ordered Mg₀.₇₅Zn₀.₂₅S (space group #121) / PBEsol / calculated bandgap energy: 2.96 eV
ordered Hg₀.₄Zn₀.₆S₀.₂Te₀.₈ (space group #160) / r²SCAN (remark: doubtful: the gap is so narrow that the bands may be crossed or inverted) / calculated bandgap energy: 0.04 eV